First-principles data

| Formula | Space group | System | Method | Result |
|---|---|---|---|---|
| C49 titanium disilicide | Cmcm | tungsten incorporated on the titanium sublattice (WTi), 25% W | PBE | electronic density of states near the Fermi level (within about 0.4 eV) 0.398 states/eV per atom |
| Sn$_2$SSe$_3$ | Pc | - | HSE06@PBE | calculated E$_{gap}$ 1.4 eV |
| kalsilite (KAlSiO$_4$) | P6$_3$ | neutral aluminum vacancy (VAl), 42-atom cell | r2SCAN | calculated maximum bandgap in the neighbourhood of the Fermi energy 4.375 eV; calculated HOMO-LUMO energy gap ΔE$_{HL}$ 0.000 eV |
| Ta$_2$AsP | Imm2 | (100) facet, 6.7 Å film | LDA | calculated E$_{gap}$ 0.0 eV |
| RbKS$_3$ | Cmc2$_1$ | - | MACE-MPA-0+D3(BJ) (machine-learned potential) | volume per atom 29 Å3/atom |
| Al$_2$CS | P3m1 | (11$\bar{2}$0) facet, 5.2 Å film | PBE | VBM depth below vacuum 4.5 eV |
| GaAlNP | Pmm2 | silicon incorporated on the gallium sublattice (SiGa), 1 in 8 | r²SCAN+D3(BJ)-ATM | electronic density of states near the Fermi level (within about 0.4 eV) 0.057 states/eV per atom |
| LaSc2RuO6 | R3 | Zr substituting for Sc (site 2 of 2), 25% Zr | PBEsol | calculated maximum bandgap in the neighbourhood of the Fermi energy 1.477 eV; calculated HOMO-LUMO energy gap ΔE$_{HL}$ 0.000 eV |